At the DFT (r2SCAN) level, In₈Sb in I4/mmm shows an unscreened Drude plasma frequency ħω_p of 7.42 eV, a lowest principal unscreened plasma frequency of 7.28 eV, a lowest-energy plasmon of 11.39 eV, a localised surface plasmon Q factor (−ε_1/ε_2) for 633 nm light of 1.7, a percentage of solar radiation absorbed by an opaque slab of 14 % and a T_vis of a 10 nm film of 14 %.